Formula  Method  Remark  lg(k_fwd/s⁻¹) at 200 °C  lg(k_fwd/s⁻¹) at 300 °C  lg(k_fwd/s⁻¹) at 400 °C  Common logarithm of the rate constant of the back reaction in s⁻¹ per site, at 300 °C and unit coverages
the reaction CH3N* → CH3* + N* on Mo(111)  harmonic transition-state theory on r2SCAN+rVV10//rev-vdW-DF2  the same calculation in rev-vdW-DF2 missed its lab check on barriers  1.5  3.5  4.9  -3.8